{"formula": "Al2PAs", "sg": "P-4m2", "case": "P-4m2-ordered, unlike-pair fraction 22%", "xc": "PW91", "ΔEf [eV atom⁻¹]": -0.60}
{"formula": "Pb2ZrHfO6", "sg": "P4/mmm", "xc": "DFT (PBE)", "calculated lowest direct bandgap [eV]": 2.392}
{"formula": "SnReSSe3", "sg": "P3m1", "xc": "PBE+D3(BJ)", "DOS within ~0.2 eV of EF [states/eV per atom]": 0.558}
{"formula": "InGaAlP3", "sg": "P3m1", "xc": "DFT (PBEsol)", "calculated band gap [eV]": 1.06}
{"formula": "AlB3N2P2", "sg": "P3m1", "case": "-1.2% biaxial strain in the (0001) plane", "xc": "DFT (r2SCAN)", "DOS within ~0.2 eV of EF [states/eV per atom]": 0.153}
{"formula": "ScCu2", "sg": "I4/mmm", "xc": "DFT (PBE)", "average volume per atom [Å³ per atom]": 15.1}
{"formula": "orthorhombic tin monosulfide", "sg": "Pnma", "case": "+1.2% equibiaxial strain in (100)", "xc": "rVV10", "energy relative to the unstrained structure [meV per atom]": 1.741, "mean in-plane stress (negative in compression) [GPa]": 0.872}
{"formula": "InGa5As6", "sg": "Pmm2", "case": "shear strain of +6.75% between the [001] and [100] directions", "xc": "DFT (PBEsol)", "average nearest-neighbor distance [Å]": 2.444, "minimum distance from As to its nearest neighbors [Å]": 2.427, "maximum first-shell bond length around arsenic [Å]": 2.615}
{"formula": "MgSn5Se6", "sg": "Cmm2", "xc": "DFT-LDA", "mass density [g/cm^3]": 5.915, "average nearest-neighbor distance [Å]": 2.775, "lattice parameter a [Å]": 7.317, "b-axis length [Å]": 21.48, "c-axis lattice parameter [Å]": 3.899, "Mg-site bond length averaged over the 4 nearest neighbours [Å]": 2.577}
{"formula": "MnBi2Te4", "case": "sheet, -0.8% biaxial strain in its plane", "xc": "DFT (PBEsol)", "VBM depth below vacuum [eV]": 4.59}
{"formula": "GdGaAl2O6", "sg": "Cm", "xc": "SevenNet-0+D3(BJ) (machine-learned potential)", "remark": "without LO-TO splitting", "highest phonon wavenumber at q = 0 (without LO–TO splitting) [cm⁻¹]": 791}
{"formula": "ZrNi6Si6", "sg": "P6/mmm", "case": "uniaxially strained by +1.5% along [0001], zero transverse strain", "xc": "DFT (r2SCAN)", "average nearest-neighbor distance [Å]": 2.392, "minimum distance from Zr to its nearest neighbors [Å]": 2.633, "maximum first-shell bond length around zirconium [Å]": 3.119}
{"formula": "Y2Zn17", "sg": "R-3m", "xc": "DFT (PBE)", "calculated band gap [eV]": 0.00}
{"formula": "CdZnS2", "sg": "Cm", "xc": "PET-OMat-S (machine-learned potential)", "average volume per atom [Å³ per atom]": 23.1}
{"formula": "AlBN2", "sg": "Amm2", "xc": "HSE06@PBE", "calculated lowest direct bandgap [eV]": 4.171}
{"formula": "InGaAl2N4", "sg": "I-4", "case": "under 7.5 GPa", "xc": "DFT (PBEsol)", "average volume per atom [Å³ per atom]": 11.3}